Simulation summary

r2SCAN+rVV10 gives an Al atom (in CH3AlCl; bonded to C and Cl, and to Co and 2 Si of the surface) of reacted AlMe2Cl (split into CH3AlCl (on Co and Si) and CH3 (on Si)) on Si-terminated bare CoSi₂(111) surface (outermost trilayer Si-Co-Si) (surface concentration Γ = 0.91 nm⁻²) (remark: other products may be lower) a bonded Al–C distance of 1.94 angstrom, a bonded Al–Cl distance of 2.30 angstrom, an Al–Co(surf) bond length of 2.34 angstrom, an Al–Si(surf) bond length of 2.71 angstrom and a vertical offset Δz from the highest non-H atom of the pre-adsorption surface of 1.7 angstrom.

RPBE//rev-vdW-DF2 gives SiHI(ads) → SiH(ads) + I(ads) on TiSi(210) (Si termination, b < c < a setting) (remark: the saddle has no imaginary mode on a rigid slab) an activation energy from the adsorbed reactant of 0.23 eV.